Crystal  Space group  Theory  Result
La₄Cu₆MnS₁₀  P-1, No. 2  r2SCAN  VB1–VB2 splitting in the spin channel of the VBM 0.00 eV
Y₂BiIrO₈  Cmmm, No. 65  r2SCAN  VB1–VB2 splitting in the spin channel of the VBM 0.06 eV
TlCoIrCl₆  C2, No. 5  r2SCAN+U+rVV10  VB1–VB2 splitting in the spin channel of the VBM 0.02 eV
KAg₂NpBr₈  P-1, No. 2  r2SCAN+rVV10  VB1–VB2 splitting in the spin channel of the VBM 0.06 eV
KNiInF₆  P-31c, No. 163  r2SCAN+U  VB1–VB2 splitting in the spin channel of the VBM 0.00 eV; magnitude of the VBM offset between spin channels 0.15 eV
Ag₃RuI₂F₆  C2/m, No. 12  r2SCAN  VB1–VB2 splitting in the spin channel of the VBM 0.08 eV
Li5OsO6  C2/m  r2SCAN  VB1–VB2 splitting in the spin channel of the VBM 1.34 eV
TlLuMnSe3  Cmcm  r2SCAN+rVV10  VB1–VB2 splitting in the spin channel of the VBM 0.10 eV
ZnVO3  Pnma  r2SCAN+U  VB1–VB2 splitting in the spin channel of the VBM 0.00 eV
TlMo3O8  C2/m  r2SCAN+U  VB1–VB2 splitting in the spin channel of the VBM 0.10 eV
NH₅VSe₂O₇  P2₁/m, No. 11  r2SCAN+U  VB1–VB2 splitting in the spin channel of the VBM 0.95 eV
Cs3NpS4  Cmmm  r2SCAN+rVV10  VB1–VB2 splitting in the spin channel of the VBM 0.01 eV
Gd₃Fe₄AmO₁₂  Pm, No. 6  r2SCAN+U  VB1–VB2 splitting in the spin channel of the VBM 0.01 eV; magnitude of the VBM offset between spin channels 1.22 eV
KCu2CrCl8  P-1  r2SCAN+U+rVV10  VB1–VB2 splitting in the spin channel of the VBM 0.03 eV
CrO(PO4)  Pnma  r2SCAN+U  VB1–VB2 splitting in the spin channel of the VBM 0.01 eV
Cs₃Bi₃NpSe₈  R-3m, No. 166  r2SCAN+rVV10  VB1–VB2 splitting in the spin channel of the VBM 0.19 eV
Mg2CoWO6  P21/c  r2SCAN+U  VB1–VB2 splitting in the spin channel of the VBM 0.00 eV
RbNiPO₄  R-3, No. 148  r2SCAN+U  VB1–VB2 splitting in the spin channel of the VBM 0.03 eV
C₂₄H₃₄CoN₂O₁₀  P-1, No. 2  r2SCAN+rVV10  VB1–VB2 splitting in the spin channel of the VBM 0.04 eV; magnitude of the VBM offset between spin channels 0.29 eV
KTlRuCl6  C2  r2SCAN+rVV10  VB1–VB2 splitting in the spin channel of the VBM 0.46 eV
Eu₂GeSe₄  P2₁/m, No. 11  r2SCAN+rVV10  VB1–VB2 splitting in the spin channel of the VBM 0.00 eV; magnitude of the VBM offset between spin channels 1.52 eV
Li₆Np₂O₇  P-1, No. 2  r2SCAN  VB1–VB2 splitting in the spin channel of the VBM 0.00 eV
K2NpS3  C2/m  r2SCAN+rVV10  VB1–VB2 splitting in the spin channel of the VBM 0.00 eV
SrCuCrSe₃  P2₁/m, No. 11  r2SCAN  VB1–VB2 splitting in the spin channel of the VBM 0.01 eV